Relaxed structures from a DFT study of a free-standing (0001) film of 6 cation layers cut from wurtzite (P63mc) GaN; 2×2 cell, with 1 × (F⁻ added on the positive face and H⁺ added on the negative face) per 35 Å² cell

They can include metastable forms, forms that only their symmetry keeps from distorting, and reference structures, such as a clean host or a free molecule. Many lattices were held, and may come from another functional. Learned potentials proposed many of the starting structures, and made any amorphous part.

A film (1 F, 24 Ga, 1 H and 24 N atoms), relaxed in r2SCAN+rVV10:
50
Lattice="6.3693 0 0 3.1847 5.516 0 0 0 30.4" pbc="T T F"
H 7.956 4.602 6.985
N 7.938 4.612 8.006
Ga 1.592 0.921 8.08
N 3.147 1.876 8.07
N 4.728 4.613 8.069
N 6.373 1.838 8.494
Ga 4.669 0.945 8.564
Ga 3.188 3.677 8.578
Ga 6.295 3.761 8.564
Ga 6.418 1.813 10.511
N 4.74 0.884 10.641
N 3.155 3.696 10.631
N 6.384 3.73 10.641
N 1.556 0.942 11.217
Ga 3.24 1.882 11.224
Ga 4.769 4.53 11.224
Ga 7.958 4.6 11.288
Ga 1.523 0.962 13.182
N 3.214 1.883 13.318
N 4.755 4.552 13.318
N 7.963 4.598 13.306
Ga 4.703 0.895 13.925
N 6.391 1.829 13.909
Ga 6.355 3.758 13.925
Ga 3.175 3.685 13.952
Ga 6.428 1.807 15.869
N 4.732 0.888 16.001
N 3.16 3.694 15.987
N 6.377 3.735 16.001
N 1.551 0.945 16.615
Ga 3.242 1.876 16.603
Ga 4.775 4.532 16.604
Ga 7.948 4.607 16.645
Ga 1.554 0.944 18.584
N 3.247 1.876 18.667
N 4.778 4.528 18.667
N 7.948 4.607 18.69
Ga 4.743 0.928 19.31
Ga 3.184 3.68 19.273
Ga 6.346 3.706 19.31
N 6.454 1.792 19.396
N 3.122 3.716 21.256
N 4.726 0.949 21.43
Ga 6.496 1.768 21.429
N 6.32 3.711 21.429
Ga 7.906 4.631 21.656
Ga 3.212 1.928 22.059
Ga 4.715 4.532 22.059
N 1.62 0.906 22.201
F 4.244 3.069 23.415

A film (1 F, 24 Ga, 1 H and 24 N atoms), relaxed in r2SCAN+rVV10:
50
Lattice="6.3693 0 0 3.1847 5.516 0 0 0 30.9" pbc="T T F"
H 7.736 4.768 7.021
N 7.914 4.636 8.02
N 6.334 1.839 8.068
Ga 3.189 3.635 8.146
N 3.166 1.832 8.184
Ga 1.54 1.018 8.591
Ga 6.373 3.594 8.637
N 4.718 4.596 8.572
Ga 4.782 1 8.665
Ga 4.707 4.585 10.598
N 4.775 0.909 10.706
N 6.392 3.657 10.709
N 1.557 0.958 10.753
Ga 3.165 1.763 11.29
Ga 6.349 1.838 11.336
N 3.19 3.694 11.28
Ga 7.869 4.638 11.36
Ga 3.244 3.709 13.257
N 3.195 1.791 13.393
N 6.343 1.841 13.374
N 7.921 4.633 13.413
Ga 4.77 0.927 14.034
Ga 1.587 0.997 13.98
Ga 6.425 3.645 14.012
N 4.74 4.585 13.983
Ga 4.699 4.571 15.946
N 4.775 0.931 16.065
N 1.566 0.981 16.07
N 6.392 3.648 16.083
Ga 3.164 1.775 16.681
Ga 6.358 1.845 16.71
N 3.203 3.703 16.683
Ga 7.884 4.633 16.688
Ga 3.234 3.717 18.648
N 6.347 1.837 18.731
N 3.173 1.787 18.771
N 7.901 4.63 18.774
Ga 4.77 0.928 19.364
Ga 1.57 0.973 19.376
Ga 6.394 3.647 19.376
N 4.719 4.575 19.405
N 4.79 0.937 21.406
Ga 4.729 4.579 21.429
N 1.588 0.992 21.453
N 6.421 3.652 21.452
Ga 3.186 1.887 21.809
Ga 7.995 4.589 21.808
Ga 6.375 1.852 22.111
N 3.207 3.701 22.078
F 6.211 1.759 23.879
